First-principles data

Task: estimate the r²SCAN result for LaWN3 (space group Ima2, no. 46).
Answer: net spin moment 0.00 μB/atom

Task: estimate the r²SCAN result for Cs2Pt7 (space group P6/m, no. 175).
Answer: net spin moment 0.00 μB/atom

Task: estimate the r²SCAN result for SrPdZn (space group P63/mmc, no. 194).
Answer: net spin moment 0.00 μB/atom

Q: What does LDA give for Ba2LaPt2 (space group P-3m1)?
A: The net spin moment is 0.00 μB/atom.

Q: What does r²SCAN give for wurtzite CdSe (space group P63mc)?
A: The net spin moment is 0.00 μB/atom.

Q: What does r2SCAN+rVV10 give for Rb2CdCl4 (space group I4/mmm)?
A: The net spin moment is 0.00 μB/atom.

Q: What does GGA-PBE give for CuZn3Te4 (space group P-43m)?
A: The net spin moment is 0.00 μB/atom.

Task: estimate the r²SCAN result for ThRhGe (space group Cmcm, no. 63).
Answer: net spin moment 0.00 μB/atom

Task: estimate the r²SCAN result for SmRu2B2 (space group Fddd) (remark: 4f moments left out).
Answer: net spin moment 0.00 μB/atom

Q: What does r²SCAN give for W2MoC3 (space group P-62m, no. 189)?
A: The net spin moment is 0.00 μB/atom.

Q: What does r²SCAN give for ThPtAu2 (space group Pmmn, no. 59)?
A: The net spin moment is 0.00 μB/atom.

Q: What does r²SCAN give for Pd2P (space group P-62m, no. 189)?
A: The net spin moment is 0.00 μB/atom.

Task: estimate the r2SCAN+rVV10 result for LiBeP (space group P4/nmm, no. 129).
Answer: net spin moment 0.00 μB/atom

Q: What does r2SCAN+rVV10 give for BaGa2SiTe6 (space group C2/c, no. 15)?
A: The net spin moment is 0.00 μB/atom.

Task: estimate the r²SCAN result for Lu2AcCu3Si3 (space group P-6m2).
Answer: net spin moment 0.00 μB/atom

Q: What does r²SCAN give for LiGdO2 (space group P21/m, no. 11)?
A: The net spin moment is 0.00 μB/atom.